An O atom (bonded to 2 In and 1 Ga; 2.77 Å from the defect) at interstitial H (charge -1; as a hydroxyl; nearest metals In at 2.6 Å, In at 2.6 Å, Zn at 2.7 Å, Zn at 2.8 Å and Zn at 3.0 Å) in amorphous mixed oxide of indium, gallium and zinc in the atomic proportions 2:1:2 was studied in HSE06 on r²SCAN geometries (remark: such values missed their lab check; a learned potential made the glass; it may ionize in a larger cell; metals trap two of the electrons, and in HSE06 such forms are almost never as stable as charge +1; includes a lasting rearrangement of the glass), where its C_Q(¹⁷O) equals 6.09 MHz.
H_i in aluminum nitride (AlN) (net spin moment: 1 μB for charge 0, 0 μB for charge -1) was studied in HSE06 (remark: one charge is never the lowest (negative U)), where its trap level E_t − E_v (-/0) equals 2.38 eV and its trap depth E_c − E_t (-/0) equals 3.21 eV.
Within PBE0-D3(BJ)//ωB97X-D3(BJ), the gas-phase dissociation Nb(OEt)3 → Nb(OEt)2 + OEt (remark: not checked against measurements; a structure keeps a stray imaginary mode) is found to have a 0 K bond dissociation energy of 3.80 eV.
Within ωB97M-V//r²SCAN+rVV10, the reaction C5H9O2* + H* → tBuCOOH at a full inhibitor layer of pivalic acid (bound by tBuCOOH + OH* → C5H9O2* + H2O; 3.3 per nm²) on amorphous HfO2 film surface with an areal OH density of 6.7/nm² (slab cell with a surface area of 1.19 nm²) (remark: r2SCAN+rVV10 missed its lab check on layers' densities and losses; from a constrained structure, not a true saddle; one patch of a glass that a learned potential made) is found to have an activation energy of 0.95 eV.
The reaction O-H* + Hf(NMe2)4 → O-Hf(NMe2)3* + HNMe2 (Hf(NMe2)4 = tetrakis(dimethylamido)hafnium) at a full inhibitor layer of bis(dimethylamino)dimethylsilane (bound by SiMe2(NMe2)2 + H* → SiC4H12N* + C2H7N; 1.4 per nm²) on OH-covered Cu2O(100) (5.6 bridging OH per nm²), a model for native Cu oxide (in-plane cell area 1.43 nm², pressure of the gas 10 Pa) was studied in transition-state theory on optB88-vdW//r²SCAN+rVV10 (remark: not checked against measurements; an unconfirmed saddle; with estimated vibrations), where its Arrhenius E_a of the reaction from the adsorbed state at 250 °C equals 0.63 eV, its log10 of the surface reaction rate constant relative to the adsorbed state, k in s⁻¹, T = 250 °C equals 3.8, its decadic logarithm of the reverse reaction rate constant, k in s⁻¹, at 250 °C equals 2.7 and its log10 of the reaction probability per surface collision at 250 °C equals -5.5.
The reaction BuSH → SBu* + H* (by S-H scission, opening one of the surface's Si-O bonds; BuSH = butanethiol) on amorphous SiO2 film surface with an areal OH density of 4.1/nm² (in-plane cell area 1.45 nm², pressure of the gas 10 Pa) was studied in transition-state theory on ωB97M-V//r²SCAN+rVV10 (remark: r2SCAN+rVV10 missed its lab check on sticking probabilities; a lower path may exist; one patch of a glass that a learned potential made; the slab has a lower form; with estimated vibrations), where its log10 of the surface reaction rate constant relative to the adsorbed state, k in s⁻¹, T = 250 °C equals -4.2.
Within DD-PBE0, O interstitial in an amorphous In-Zn mixed oxide (In:Zn = 1:2 by moles of metal) (at a site where it relaxes in charge state 0 to a peroxide ion, with O–Zn bonds of 2.04, 2.05 and 2.11 Å on one O and 2.01 and 2.02 Å on the other) (remark: a learned potential made the glass; not checked against measurements, and a related check on crystals missed; a single hole may be bound too weakly; one site in one model) is found to have an effective correlation energy U of -0.79 eV.
Within rev-vdW-DF2, an adsorbed Ag monomer on Si(100)-(2×1) with one Cl at each end of every surface dimer (remark: the same calculation in r2SCAN+rVV10 missed its lab check on barriers) is found to have a ΔE_hop, easy direction of 0.156 eV and a surface migration energy by the hopping mechanism, second easiest direction of 0.536 eV.